Computed values

Within r2SCAN, Cs6Ge2O7 in P21/c is found to have a bulk modulus of 34 GPa.

Li₂HfTeO₆ in R3, #146 was studied in r2SCAN+rVV10, where its density equals 6.58 g/cm³, its energy above competing phases equals -11 meV/atom and its cohesive energy equals 5.33 eV/atom.

NbMnP in Pnma, #62 was studied in r2SCAN, where its volume equals 13.5 Å³/atom.

Fe₃Co₃Ge₂ in Pmmm, #47 was studied in r2SCAN, where its magnetic moment equals 1.43 μB/atom.

MgZnO₂(120) surface in Pna2₁, #33 was studied in r2SCAN+rVV10, where its surface energy equals 1.45 J/m2.

Within r2SCAN+U, CdCr₂Se₄ spinel is found to have a shear modulus of 28 GPa and a Young's modulus of 74 GPa.

Within r2SCAN, U2Pt2In in P4/mbm (remark: the magnetic order is undecided) is found to have a magnetic moment of 0.00 μB/atom.

Within r2SCAN+rVV10, MgB in R-3m is found to have a barrier to sliding of 3.73 meV/Å² and a barrier to sliding, at the harder gap if there are two of 3.73 meV/Å².